W4NbMoC6 (Cm) by PBE -> DOS within ~0.4 eV of E_F 0.291 states/eV per atom
Mo1 N4 Nb3 (Pmm2), Sb_Nb defect (site 3 of 3), 16.7% Sb doping by PBEsol -> DOS within ~0.4 eV of E_F 0.353 states/eV per atom
hafnium mononitride (Immm) by LDA -> DOS within ~0.4 eV of E_F 0.294 states/eV per atom
Au1 Cu1 Sb2 (P-3m1), Ag_Cu defect, substitution level 1/9 by PBE (remark: doubtful: the k-mesh, or the interpolation on it, may be too coarse) -> DOS within ~0.4 eV of E_F 0.392 states/eV per atom